Calculated properties

Task: estimate the DFT (PBEsol) result for HfRh intermetallic (P4/mmm, No. 123).
Answer: lowest zone-centre optic mode frequency (negative when imaginary) 146.2 1/cm

Task: estimate the hybrid DFT (HSE06) result for Ti5Cd3 intermetallic (Cmmm, No. 65).
Answer: lowest zone-centre optic mode frequency (negative when imaginary) -47.66 1/cm

Task: estimate the PET-OMAD-S (machine-learned potential) result for Cd2Zn4Se3S3 (P1, No. 1).
Answer: lowest zone-centre optic mode frequency (negative when imaginary) 47.10 1/cm

Task: estimate the PET-OMat-S (machine-learned potential) result for Nb3W intermetallic (Immm, No. 71).
Answer: lowest zone-centre optic mode frequency (negative when imaginary) 132.3 1/cm

Q: What does DFT (PBEsol) give for Cs2KSnOF5 (I4mm, No. 107)?
A: The lowest zone-centre optic mode frequency (negative when imaginary) is 30.42 1/cm.

Q: What does DFT (PBEsol) give for BaSrSbBr (R3m)?
A: The lowest zone-centre optic mode frequency (negative when imaginary) is 60.39 1/cm.

Task: estimate the DFT (PBEsol) result for SrNiSeO6 (P312).
Answer: lowest zone-centre optic mode frequency (negative when imaginary) 125.4 1/cm

Q: What does hybrid DFT (HSE06) give for YNiAu4 (F-43m)?
A: The lowest zone-centre optic mode frequency (negative when imaginary) is -50.71 1/cm.

Q: What does DFT-LDA give for cesium indium hydride (Cs2InH5) (P4/mmm, No. 123)?
A: The lowest zone-centre optic mode frequency (negative when imaginary) is 44.82 1/cm.

Q: What does PET-OMat-S (machine-learned potential) give for CrTiSiC3 (P3m1)?
A: The lowest zone-centre optic mode frequency (negative when imaginary) is 107.0 1/cm.

Q: What does optB88-vdW give for ReSTe (P63mc, No. 186)?
A: The lowest zone-centre optic mode frequency (negative when imaginary) is 25.54 1/cm.

Task: estimate the PET-OMat-S (machine-learned potential) result for CoNi3Cu4 intermetallic (P-4m2, No. 115).
Answer: lowest zone-centre optic mode frequency (negative when imaginary) 131.7 1/cm